Compound  Symmetry  Theory  Result
Y8GaGe3Te4  R-3m  r2SCAN+rVV10  site moments (Ga) 0.08 μB
LaMgAu2Zn2  #164  r²SCAN  bulk modulus 85 GPa